Calculated properties

Crystal & Space group & Method & ΔEf [eV/atom] \\
\hline
RbKI2O4F4 & P21 & r²SCAN+rVV10 & -1.6 \\
RbIn4Bi3 & P4/mmm & r²SCAN+rVV10 & -0.1 \\
Ca2InGe2 & P4/mbm & r2SCAN meta-GGA & -0.6 \\
TaOsSb & P4/nmm & r2SCAN meta-GGA & 0.2 \\
BaMgPb & P4/nmm & r2SCAN meta-GGA & -0.6 \\
LiCoNbSe4 & R3m & r2SCAN meta-GGA & -0.8 \\
Li2CuAl & P63/mmc & r²SCAN+rVV10 & 0.0 \\
CsZnInTe3 & Amm2 & r2SCAN meta-GGA & -0.8 \\